DFT results

1. La2MgNi4Ga3 (P-4m2): r2SCAN minimum nickel–gallium bond distance d<sub>min</sub> 2.39 Å, minimum magnesium–nickel bond distance d<sub>min</sub> 2.55 Å, minimum lanthanum–nickel bond distance d<sub>min</sub> 3.19 Å
2. Na3PuTi2S6 (C2/m): r2SCAN atomic volume 20.2 Å³ per atom
3. Ca5GaAl2 (I4/mcm): r2SCAN number of 4s electrons per gallium atom in filled states 1.7, band center ε_4s − E<sub>F</sub> of occupied Ga states -5.59 eV, number of 4p electrons per gallium atom in filled states 3.5, band center ε_4p − E<sub>F</sub> of occupied Ga states -0.91 eV, number of 3p electrons per aluminum atom in filled states 3.2, band center ε_3p − E<sub>F</sub> of occupied Al states -1.31 eV
4. O<sub>8</sub>Se<sub>2</sub>VY (Aem2): r2SCAN c-axis hole effective mass 1.0 m₀, hole mass along the b-axis 1.9 m₀
5. PtV (P4/mmm): r2SCAN (remark: With all its spins parallel, the crystal lies 43 meV per spin above this order in r2SCAN, which is far less than in the model. So its spins don't follow the model, and none of these values can be relied on) AFM–PM transition temperature T<sub>N</sub> 320 K, MFA critical temperature T<sub>c</sub> 511 K, Θ<sub>CW</sub> -1340 K, width of the magnon spectrum 269 meV, maximum magnon velocity v<sub>max</sub> 100 km/s
6. CuGeS<sub>7</sub>Sm<sub>3</sub> (P6<sub>3</sub>): r2SCAN number of 3p electrons per sulfur atom in filled states 4.7, centre of gravity of the occupied S 3p states with respect to the top of the valence band -2.65 eV
7. ZnGa3Al (P-1): r2SCAN atomic volume 17.2 Å³ per atom
8. Ca<sub>2</sub>N<sub>2</sub>Rh (I4/mmm): r2SCAN mean combined spin moment of each Rh atom and the polarization it induces 0.93 μ_B
9. NbPd<sub>2</sub>Pt<sub>3</sub> (P2<sub>1</sub>/m): r2SCAN orbital-resolved DOS at E<sub>F</sub> for Nb 4d (eV⁻¹ per Nb atom) 0.70, orbital-resolved DOS at E<sub>F</sub> for Pd 4d (eV⁻¹ per Pd atom) 0.32, orbital-resolved DOS at E<sub>F</sub> for Pt 5d (eV⁻¹ per Pt atom) 0.48
10. O<sub>6</sub>TiY<sub>2</sub>Zn (P2<sub>1</sub>/c): r2SCAN stiffness matrix element C<sub>46</sub> 4.0 GPa
11. cobalt disilicide (Cmce): r2SCAN incompressibility 198 GPa; vs measured: CoSi2 (Fm-3m): bulk modulus = 158 GPa (298 K, 660 A film on Si(100), from fitted C11 and C12, Brillouin scattering)
12. Ti2MnNiPt2Al2 (P-4m2): r2SCAN incompressibility 201 GPa